Crystal & Space group & System & Method & Mean distance from Al to 3 O neighbours (for the defect's Al) [Å] & Net spin moment [μB] \\
\hline
α-quartz SiO$_{2}$ & P3$_{2}$21 & Al incorporated on the Si sublattice complexed with Al incorporated on the Si sublattice, charge -1, C1 symmetry & r2SCAN & 1.714 & 1 \\